Computed values

We ran HSE06 on an O vacancy occupied by a single H atom in a-InGaZnO4 (mean over 3 sites with 2 In + 1 Ga + 1 Zn around the site) (remark: a learned potential made the glass; not checked against measurements; leaves out levels buried in the valence band; some of its traps are shallow in r2SCAN, and may ionise in a larger cell) and found that its occupied KS defect level relative to the CBM, charge state -1 is -0.62 eV.
When the reaction AlH2(N(CH3)2)* → AlH2* + N(CH3)2* on Al-terminated γ-TiAl(110) is calculated with optB88-vdW//rev-vdW-DF2 (remark: the same calculation in rev-vdW-DF2 missed its lab check), the E_TS − E_IS, with the adsorbed reactant as initial state is 0.85 eV and the transition-state energy relative to the gas-phase reactant is -1.40 eV.
When the reaction SiCl* → Cl* + Si* on Si-terminated MnP-type RhSi(011) (axes b < a < c) is calculated with RPBE//rev-vdW-DF2, the E_TS − E_IS, with the adsorbed reactant as initial state is 0.49 eV.
When CH2OH(a) → CH2(a) + OH(a) on the molybdenum (111) surface is calculated with r2SCAN+rVV10//rev-vdW-DF2 (remark: the same calculation in rev-vdW-DF2 missed its lab check), the E_TS − E_IS, with the adsorbed reactant as initial state is 0.44 eV.
We ran rev-vdW-DF2 with HSE06 band edges on Zr on Si's site in alpha-quartz SiO2 (P3221) (with the pure elements as reservoirs) (remark: not converged with the cell's size; not checked against measurements) and found that its ΔH_f (E_F = E_VBM + E_g/2) is -0.72 eV and its defect charge state q (E_F at midgap) is 0.00 e.
We ran HSE06 ΔSCF on r2SCAN geometries on an O atom (neighbours Ga at 1.79 Å (which has 4 O), Ga at 2.00 Å (5 O), In at 2.13 Å (5 O); 2.48 Å from the defect) at interstitial H (charge -1; as H on metal; nearest metals Ga at 1.8 Å, In at 2.0 Å, Ga at 2.8 Å, Ga at 3.0 Å and Ga at 3.2 Å) in amorphous multicomponent oxide with In, Ga and Zn cations in a mole ratio of 2:3:1 (remark: not checked against measurements; a learned potential made the glass; usually not the lowest form at this charge; without the cell's charged background, about 0.2 eV higher per unit of positive charge) and found that its O 1s core-level binding energy shift relative to the O average in the defect-free film is -0.48 eV.
When the reaction Sc(acac)3* → Sc(CH3C(O)CHC(CH2)O)(acac)2* + H* on Al/Sc-terminated Al3Sc(111) (acac: acetylacetonate) is calculated with rev-vdW-DF2 (remark: this method missed its lab check), the E_TS − E_IS, with the adsorbed reactant as initial state is 0.70 eV and the transition-state energy relative to the gas-phase reactant is -2.22 eV.
When the recoil ejection of Cl from the surface of amorphous HfO2 with 6.7 OH per nm², then modified (OH replaced by Cl: 0.8 per nm²) (kick along the outward normal to the Cl atom, which has 1 Cl-Hf bond to the surface and is outermost, 1.19 nm² cell at 0 K) is calculated with r2SCAN+rVV10 on r2SCAN geometries (remark: not checked against measurements; a learned potential made the glass), the E_removal (neutral Cl to infinite separation, unrelaxed) is 5.83 eV.
When LiNi2Si (Fm-3m) (r2SCAN structure) is calculated with PBEsol + Boltzmann transport with a constant relaxation time (remark: the same calculation in r2SCAN missed its lab check on Hall coefficients for a constant mean free path), the ordinary R_H (295 K, B → 0) is 0.400 ×10⁻¹⁰ m³/C.
When a Zn atom (bonded to 5 O; 2.74 Å from the defect) at interstitial H (charge -1; as H on metal; nearest metals In at 1.8 Å, Zn at 2.3 Å, Zn at 2.6 Å, Zn at 2.7 Å and In at 3.2 Å) in amorphous In-Zn oxide (In:Zn = 1:1) is calculated with r2SCAN (remark: such values missed their lab check; a learned potential made the glass; usually not the lowest form at this charge), the QCC C_Q for Zn-67 is 20.7 MHz and the electric field gradient asymmetry parameter is 0.76.
We ran r2SCAN-D4//PBE0-D3(BJ) on the gas-phase reaction Al(CH3CH(CH2)CH3)2(N(CH3)2) → AlH(CH3CH(CH2)CH3)(N(CH3)2) + CH3C(CH2)CH3 (remark: the same calculation in ωB97M-V missed its lab check) and found that its enthalpy of reaction at 298 K is 104.2 kJ/mol.
We ran optB88-vdW//rev-vdW-DF2 on CH2C(CH2)NH2 on Al-terminated θ-CuAl2(001) (remark: the same calculation in rev-vdW-DF2 missed its lab check) and found that its energy of formation from CH4(g), NH3(g) and H2(g) is 2.07 eV.
We ran DD-PBE0 on HSE06 geometries on a vacant silicon site neighboring a vacant carbon site in 4H-SiC (4H polytype, charge 0, spin 1, on the hexagonal site of Si and the quasi-cubic site of C, about Cs symmetry, nucleus: Si with 4 C at 1.83 to 1.91 Å, 1.83 Å from the atom with the most spin, mean of 2 alike, the 3rd highest in isotropic coupling's size of 3 such) (remark: the ground state is unsure; the isotropic part lacks core polarization) and found that its ²⁹Si isotropic hyperfine coupling constant is 8.09 MHz and its ²⁹Si dipolar hyperfine coupling T (A∥ = a_iso + 2T) is -0.55 MHz.
We ran ωB97M-V//r2SCAN+rVV10 on EtI adsorbed on Si(100)-(2×1), with one Cl on each dimer atom (intact molecule, surface coverage 0.85 nm^-2) (remark: not checked against measurements) and found that its adsorption energy, defined as E(adsorbate/surface) − E(surface) − E(free adsorbate) is -0.32 eV.
We ran r2SCAN+rVV10 on a free-standing (10-10) film of 6 cation layers cut from wurtzite (P63mc) ZnO (2×1 cell, with 1 × (3 O replaced by 2 N) on each face per 34 Å² cell) (remark: not checked against measurements) and found that its avg. cation Bader charge, cation layer no. 1 from surface, avg. of both faces is 1.05 e, its avg. cation Bader charge, cation layer no. 2 from surface, avg. of both faces is 1.24 e and its avg. cation Bader charge, cation layer no. 3 from surface, avg. of both faces is 1.27 e.
When AlF adsorbed on Ir(211) (slab cell with a surface area of 1.09 nm²) is calculated with r2SCAN+rVV10//rev-vdW-DF2 (remark: not checked against measurements; lies above a mixture of thinner and denser layers in rev-vdW-DF2), the mean energy of adsorption per adsorbed species at 3.7 nm⁻² (more negative = stronger binding, zero = unbound) is -4.79 eV, the mean energy of adsorption per adsorbed species at 7.3 nm⁻² (more negative = stronger binding, zero = unbound) is -4.73 eV and the mean energy of adsorption per adsorbed species at 9.1 nm⁻² (more negative = stronger binding, zero = unbound) is -4.60 eV.
When the reaction Ru(PhEt)(chd)* → Ru(cyclo[CH2CHCHCHCHCH])(PhEt)* + H* on Ru(0001) precovered with 7.5 O per nm² (1.59 nm² cell, PhEt: ethylbenzene, chd: 1,3-cyclohexadiene) is calculated with rev-vdW-DF2 (remark: this method missed its lab check on clean surfaces' barriers; any barrier to entering the layer is left out), the transition-state energy relative to the gas-phase reactant is -1.07 eV.
We ran HISS on H interstitial near the nitrided SiO2/4H-SiC interface on the polar faces (1.0 Å into the 4H-SiC from interface 1, the Si face, (0001), of 4H-SiC against nitrided SiO2, bonded to 1 C + 1 Si at charge +1, bonded to 2 Si at charge -1) (remark: one site in one model; a metastable level in HSE06; its depth differs with its charge; the same calculation in HSE06 missed its lab check) and found that its (0/-1) charge transition level above the VBM of 4H-SiC is 2.17 eV.
We ran B3LYP-D4/C-PCM on the intermediate in the aqueous cleavage of the Si-N bond of Si(NHSiH3)2(OH)-NHSiH3 (a cluster model of silicon nitride) by F⁻ with NH4⁺ (3 further explicit waters, etchant at 1 mol/L, its parts already together, associative path; at this point: adduct) and found that its silicon–nitrogen separation along the bond to the leaving group is 2.022 Å, its length of the new Si-F bond is 1.737 Å and its angle subtended at the central atom by the added group and the leaving group is 179 degrees.
We ran r2SCAN on an In atom (bonded to 5 O; 3.23 Å from the defect) at interstitial H (charge -1; as H on metal; nearest metals In at 1.8 Å, In at 2.1 Å, Zn at 2.2 Å, Zn at 2.8 Å and Ga at 3.0 Å) in amorphous In-Ga-Zn oxide (In:Ga:Zn = 4:1:1) (remark: such values missed their lab check, which had only other elements; a learned potential made the glass; the structure isn't a minimum in HSE06; usually not the lowest form at this charge; the sign means little, as η is near 1) and found that its indium-115 quadrupolar coupling C_Q is 165 MHz and its electric field gradient asymmetry parameter is 0.97.
When zinc-blende-type GaN alloyed with Zn and Nb at cation fractions of 4.17% and 2.08%, respectively (no applied stress, one SQS realization with cell contents Ga45Zn2NbN48) is calculated with r2SCAN+rVV10, the mean Ga charge state from Bader partitioning, positive for electron loss is 1.65 e, the mean Nb charge state from Bader partitioning, positive for electron loss is 2.37 e, the mean Zn charge state from Bader partitioning, positive for electron loss is 1.11 e and the mean N charge state from Bader partitioning, positive for electron loss is -1.64 e.
We ran r2SCAN+rVV10//rev-vdW-DF2 on SiClF* → SiF* + Cl* on the Si/Ti-terminated C54-TiSi2(131) surface (lattice parameters a < b < c) (remark: not checked against measurements) and found that its ΔE_rxn (species adsorbed separately) is -0.36 eV.
We ran PBE0-D3(BJ) on gaseous Hf(OH)(OMe)3 and found that its dipole moment is 0.73 D, its HOMO eigenvalue is -7.57 eV, its computed E_gap (HOMO-LUMO) is 7.24 eV, its zero-point correction is 356.3 kJ/mol, its standard entropy S° at 298 K is 530 J/(mol K) and its ω of the strongest IR band (harmonic) is 1228 cm-1.
When Na_i diffusion in rutile SnO2 (path: the lowest for long-range travel along one line, charge +1) is calculated with r2SCAN (remark: not checked against measurements), the diffusion energy barrier is 0.26 eV, the activation volume for migration (positive when the barrier increases with pressure) is 1.1 Å3, the strain derivative of the migration barrier for biaxial strain in the (001) plane (tensile positive) is -29 meV/% and the strain coefficient of the migration energy under uniaxial tension along [100] is -6 meV/%.
We ran r2SCAN+rVV10 on the reaction Si-CH3 + H2 → Si-H + CH4 of one molecule with one Si-CH3 bond in organosilicate glass (SiCOH) with CH3/Si = 2/3 (Si27C18O45H54 model) (attack on Si bonded to 3 O and 1 C, cleaving one typical 1.83 Å bond to C that carries 3 H and 1 Si, at 109°, 111° and 112° to that bond) (remark: this method missed its lab check on reaction energies; the glass is a bond-switching model) and found that its overall reaction energy from the separated molecule and glass to the reacted glass and gaseous by-product (negative if exothermic) is -0.06 eV.
When one Ar atom in Ta2O5 (amorphous) (at the migration bottleneck of one glass model, inside a ring with 5 Ta and 5 O members, centred 0.56 Å from the nearest atom before gas insertion, tightest contact 2.55 Å from guest Ar to host O) is calculated with r2SCAN+rVV10 (remark: not checked against measurements; a learned potential made the glass; bonds of the glass change), the overall permeation barrier along the optimal minimum-energy path (MEP) through the glass, referenced to the isolated gas species is 2.93 eV, the activation energy for diffusion, from the most stable site to the top of the easiest path through the glass is 2.69 eV and the change in the permeation barrier due to zero-point motion is 0.04 eV.
When an O atom (bonded to 2 In and 2 Zn; 3.88 Å from the defect) at interstitial H (charge -1; as H on metal; nearest metals In at 1.8 Å, In at 1.9 Å, Ga at 2.7 Å, Ga at 3.2 Å and In at 3.4 Å) in amorphous multicomponent oxide with In, Ga and Zn cations in a mole ratio of 2:2:1 is calculated with HSE06 on r2SCAN geometries (remark: such values missed their lab check; a learned potential made the glass; usually not the lowest form at this charge), the C_Q(¹⁷O) is 1.65 MHz.
When ruthenium replacing boron in c-BN (q = +1, defect density 1×10²⁰ cm⁻³, without phonon-carrier scattering) is calculated with HSE06 (partly with r2SCAN force constants) + T-matrix and Boltzmann transport (remark: the same calculation in r2SCAN missed its lab check on dopants that give free carriers; the defect's scattering is probably a little low; from a small supercell, whose images affect the defect strongly), the average inverse phonon lifetime due to defects at 3 THz is 3.1 ns⁻¹, the average inverse phonon lifetime due to defects at 4 THz is 31 ns⁻¹, the average inverse phonon lifetime due to defects at 6 THz is 250 ns⁻¹, the average inverse phonon lifetime due to defects at 8 THz is 55 ns⁻¹, the average inverse phonon lifetime due to defects at 12 THz is 54 ns⁻¹ and the average inverse phonon lifetime due to defects at 16 THz is 93 ns⁻¹.
We ran LAK on r2SCAN geometries on an O atom (bonded to 1 In and 3 Zn at 1.88 to 2.13 Å) in amorphous multicomponent oxide with In, Ga and Zn cations in a mole ratio of 1:1:4 (undefected host, quenched structure no. 4) (remark: such values missed their lab check; a learned potential made the glass) and found that its C_Q(¹⁷O) is -1.78 MHz.
We ran RPBE on r2SCAN geometries on 1/2[1-10](111) slip in Co1 Si2 (Fm-3m) (interlayer gap 1.49 Å at the cut, equibiaxial compressive strain of 2% within the slip plane) (remark: not checked against measurements) and found that its unstable stacking-fault energy, relaxed only along the normal is 1907 mJ/m².
We ran scalar-relativistic r2SCAN on an isolated Be⁰–Pt⁰ atom pair (lowest-energy electronic solution found, interaction potential in units of the bare nucleus–nucleus Coulomb energy) (remark: not checked against measurements) and found that its screening function Φ(R = 0.15 Å) is 0.302, its screening function Φ(R = 0.2 Å) is 0.222, its screening function Φ(R = 0.25 Å) is 0.170, its screening function Φ(R = 0.3 Å) is 0.134, its screening function Φ(R = 0.35 Å) is 0.107 and its screening function Φ(R = 0.4 Å) is 0.0852.
We ran HSE06 on r2SCAN+rVV10 geometries on tetragonal P42/nmc ZrO2 with Bi substituting 12.5% of the cation sites and charge-compensating vacancies on 3.12% of the O sites (no applied stress, one SQS realization with cell contents Zr28Bi4O62) (remark: the same calculation in r2SCAN+rVV10 missed its lab check) and found that its total energy relative to the ferroelectric orthorhombic phase (Pca21) is -16.2 meV per formula unit.